{"formula": "amorphous InGaZnO4 quenched at 270 K/ps", "case": "In atom (bonded to 5 O; 2.65 Å from the defect) at interstitial H (charge +1; as a hydroxyl; nearest metals In at 2.4 Å, In at 2.6 Å, Zn at 2.8 Å, Zn at 2.8 Å and Ga at 2.8 Å)", "xc": "LAK on r2SCAN geometries", "remark": "such values missed their lab check, which had only other elements; a learned potential made the glass; the sign means little, as η is near 1", "quadrupole coupling C_Q of ¹¹⁵In [MHz]": -250}